First-principles data

We ran HSE06 on ScIn3AlN5 in R3m and found that its lattice constant a is 3.421 Å, its lattice constant c is 42.11 Å, its density is 5.676 g/cm³ and its mean distance to the nearest neighbour is 2.060 Å.

When Li2SnSe3 in Imm2 is calculated with PBEsol (remark: doubtful), the static permittivity is 8.8.

When Ba2SrLa3Ca6 in I4mm (+3% biaxial strain in the (110) plane, other dimensions held) is calculated with PBEsol, the density of states within about 0.4 eV of the Fermi level is 1.567 states/eV per atom, the energy relative to the unstrained cell is 8.544 meV/atom and the mean in-plane stress, positive in tension is 1.006 GPa.

When Mo4Cu in I4/m is calculated with PBEsol (remark: without LO-TO splitting), the top optical phonon is 234 cm⁻¹.

We ran r2SCAN on Fr4Au4Se3S in Imm2 (at 1.5 GPa) (remark: without LO-TO splitting) and found that its top optical phonon is 326 cm⁻¹.

When ordered ZnSe0.5Te0.5 in P3m1 is calculated with LDA (remark: without LO-TO splitting), the top optical phonon is 222 cm⁻¹.

When PtAgIn6 in P-6m2 is calculated with PET-OMAD-S (machine-learned potential), the energy of formation is 0.01 eV per atom.

When Mo2Si3C5 in R3m is calculated with OFR2, the density of states within about 0.2 eV of the Fermi level is 0.377 states/eV per atom.

When Ni2AuZn in C2/m is calculated with HSE06 (remark: doubtful: the cell isn't fully relaxed), the density of states within about 0.4 eV of the Fermi level is 0.280 states/eV per atom, the spin polarisation near the Fermi level is -19.87 % and the largest spin moment on one atom is 0.843 μB.

We ran r2SCAN on ZnZrIrNi in F-43m (on the lattice of MgZrIrNi) and found that its density of states within about 0.2 eV of the Fermi level is 0.609 states/eV per atom and its mean Fermi velocity is 4.148 10⁵ m/s.

We ran HSE06+D3(BJ) on SnTiPtSe6 in R3 and found that its calculated band gap is 0.81 eV.

When Zn5S2Te3 in I-4m2 is calculated with PET-OMAD-S (machine-learned potential), the shear modulus (Hill average) is 26.30 GPa, the Young's modulus (Hill average) is 68.33 GPa, the elastic constant C11 is 101.0 GPa, the elastic constant C12 is 26.23 GPa, the elastic constant C13 is 45.47 GPa and the elastic constant C33 is 74.45 GPa.

When ordered AlAs0.875Sb0.125 in P-4m2 is calculated with r2SCAN, the calculated band gap is 1.44 eV.

We ran HSE03 on P2Se3 in P-3m1 and found that its calculated smallest direct gap is 0.669 eV.

We ran r2SCAN on BaCu2P2 in I4/mmm and found that its lowest optical phonon at the zone centre (negative if imaginary) is 78.25 cm⁻¹.

When HfPtSi in Imm2 is calculated with PBEsol, the density of states within about 0.2 eV of the Fermi level is 0.501 states/eV per atom, the shear modulus (Hill average) is 87.70 GPa, the Young's modulus (Hill average) is 229.3 GPa, the energy relative to the F-43m structure is -60.12 meV/atom, the Poisson's ratio (Hill average) is 0.307 and the longitudinal speed of sound in a polycrystal is 4.792 km/s.